Within SG4, the sodium tin aluminum fluoride NaSnAlF6 (P1, #1) is found to have a directionally averaged hole effective mass (harmonic mean) of 2.251 m_0. C1 F2 Sc2 (R-3m, #166) was studied in rVV10 (remark: doubtful), where its directionally averaged hole effective mass (harmonic mean) equals 1.069 m_0. Within DFT-PBEsol, Bi1 Li1 S1 Se1 (R3m, #160) (remark: doubtful: two programs disagree under PBEsol) is found to have a directionally averaged hole effective mass (harmonic mean) of 1.041 m_0. Within WC, the strontium germanide Sr2Ge (Fm-3m, #225) (remark: doubtful: the gap is so narrow that the bands may be inverted) is found to have a directionally averaged hole effective mass (harmonic mean) of 0.486 m_0. CsFeF6 (R-3m) was studied in PBEsol+SOC (remark: doubtful), where its directionally averaged hole effective mass (harmonic mean) equals 6.186 m_0. Within DFT (r2SCAN), Al1 In1 Li2 S2 Se2 (C2, #5) is found to have a directionally averaged hole effective mass (harmonic mean) of 0.635 m_0. Within DFT-PBEsol, As1 O1 Y1 Zn1 (R-3m, #166) is found to have a directionally averaged hole effective mass (harmonic mean) of 0.287 m_0, a Voigt–Reuss–Hill shear modulus of 53.32 GPa, an E_Hill of 135.7 GPa, a single-crystal elastic constant C11 of 177.9 GPa and a single-crystal elastic constant C12 of 69.04 GPa. Within DFT (LDA), Al3 As1 B1 Sb3 (Amm2, #38) is found to have a directionally averaged hole effective mass (harmonic mean) of 0.181 m_0, a highest Gamma-point phonon wavenumber of the calculated cell of 535.4 cm^-1 and an energy of mixing ΔE_mix (reference states: Al3BSb4 and Al3BAs4, both in space group Amm2) of -39.32 meV per atom. N1 O3 Y3 (R-3m, #166) was studied in EV93, where its directionally averaged hole effective mass (harmonic mean) equals 1.075 m_0. InGaAlAs3 (C2221) was studied in DFT-PBEsol, where its directionally averaged hole effective mass (harmonic mean) equals 0.104 m_0. Within mBEEF, Ag2 Se4 Si1 Zn1 (Pmn2_1, #31) is found to have a directionally averaged hole effective mass (harmonic mean) of 0.628 m_0. Within DFT (LDA), the barium silver bismuth sulfide BaAgBiS3 (P2_1/m, #11) (remark: doubtful) is found to have a directionally averaged hole effective mass (harmonic mean) of 1.424 m_0. the barium strontium calcium telluride BaSr2CaTe4 (Cmmm, #65) was studied in PBEsol+D3(BJ)-ATM, where its directionally averaged hole effective mass (harmonic mean) equals 0.317 m_0, its Voigt–Reuss–Hill shear modulus equals 23.04 GPa, its E_Hill equals 57.91 GPa, its highest Gamma-point phonon wavenumber of the calculated cell equals 188.0 cm^-1, its energy of mixing ΔE_mix (reference states: Ba3CaTe4 and Sr3CaTe4, both in space group Cmmm) equals -6.285 meV per atom and its Poisson's ratio (Hill) equals 0.257. Within DFT-PBEsol, Ag1 Br4 I2 Na2 Y1 (P1, #1) is found to have a directionally averaged hole effective mass (harmonic mean) of 1.098 m_0, a Voigt–Reuss–Hill shear modulus of 5.91 GPa, an E_Hill of 15.84 GPa, a highest Gamma-point phonon wavenumber of the calculated cell of 201.8 cm^-1, a Poisson's ratio (Hill) of 0.341 and a longitudinal wave speed c_L in a polycrystal of 2.422 km/s. Ba2La2O2SeS2 (C2/m) was studied in TM (remark: doubtful), where its directionally averaged hole effective mass (harmonic mean) equals 2.009 m_0. Zr3Mn3Co3SiGe2 (Imm2) was studied in HISS, where its directionally averaged hole effective mass (harmonic mean) equals 0.369 m_0 and its energy of mixing ΔE_mix (reference states: ZrMnCoGe and ZrMnCoSi, both in space group F-43m) equals 0.156 meV per atom. the tantalum cobalt silicide TaCoSi (F-43m, #216) was studied in EV93 (remark: doubtful), where its directionally averaged hole effective mass (harmonic mean) equals 1.223 m_0. Within DFT (LDA), LaYTe2F2 (P2/m) is found to have a directionally averaged hole effective mass (harmonic mean) of 0.336 m_0. Within DFT (r2SCAN), the gallium tantalum oxide GaTaO4 (C2/m, #12) (remark: doubtful) is found to have a directionally averaged hole effective mass (harmonic mean) of 2.636 m_0. the magnesium zinc iodide Mg2ZnI6 (C2/m, #12) was studied in DFT (LDA) (remark: doubtful), where its directionally averaged hole effective mass (harmonic mean) equals 0.674 m_0. the barium strontium sulfide BaSr3S4 (Cmmm, #65) was studied in DFT-PBEsol, where its directionally averaged hole effective mass (harmonic mean) equals 0.515 m_0, its Voigt–Reuss–Hill shear modulus equals 31.73 GPa, its E_Hill equals 78.89 GPa, its Poisson's ratio (Hill) equals 0.243 and its longitudinal wave speed c_L in a polycrystal equals 4.877 km/s. the sodium thallium iron sulfide NaTlFe2S4 (C2, #5) was studied in DFT (r2SCAN) (remark: doubtful: it relaxed to a cell whose proportions differ from the given one's by over 8%), where its directionally averaged hole effective mass (harmonic mean) equals 0.722 m_0 and its largest on-site spin moment equals 3.321 μB. the magnesium vanadium nitride Mg2VN3 (C2/c, #15) was studied in rev-vdW-DF2, where its directionally averaged hole effective mass (harmonic mean) equals 0.487 m_0. Within DFT (r2SCAN), BaSr2Al4O9 (R-3m) (remark: doubtful) is found to have a directionally averaged hole effective mass (harmonic mean) of 1.095 m_0. Ba1 Cu2 Se1 Si1 Te3 (Cm, #8) was studied in DFT (LDA), where its directionally averaged hole effective mass (harmonic mean) equals 0.458 m_0. Al2 Cu2 Se1 Te3 (C2, #5) was studied in DFT (r2SCAN), where its directionally averaged hole effective mass (harmonic mean) equals 0.327 m_0 and its highest Gamma-point phonon wavenumber of the calculated cell equals 338.4 cm^-1. Within DFT-PBEsol, K2ZnO2 (I4/mmm) (remark: doubtful: two programs disagree under PBEsol) is found to have a directionally averaged hole effective mass (harmonic mean) of 2.393 m_0. Within DFT-PBEsol, La1 Nb1 O8 Si2 (I-4, #82) is found to have a directionally averaged hole effective mass (harmonic mean) of 1.177 m_0, a Voigt–Reuss–Hill shear modulus of 59.15 GPa, an E_Hill of 161.7 GPa, a single-crystal elastic constant C11 of 344.0 GPa and a single-crystal elastic constant C12 of 184.8 GPa. Within AM05, Be4Mg3Se2Te5 (R3m) is found to have a directionally averaged hole effective mass (harmonic mean) of 0.464 m_0. the scandium telluride Sc2Te3 (R-3c, #167) was studied in r2SCAN+D3(BJ), where its directionally averaged hole effective mass (harmonic mean) equals 0.178 m_0. H2 In1 S2 Tl1 (P-1, #2) was studied in DFT (LDA), where its directionally averaged hole effective mass (harmonic mean) equals 1.450 m_0 and its highest Gamma-point phonon wavenumber of the calculated cell equals 4302 cm^-1. Within SCAN+rVV10, Ag1 Ba1 Bi1 S2 Se1 (Pm, #6) (remark: doubtful) is found to have a directionally averaged hole effective mass (harmonic mean) of 1.805 m_0.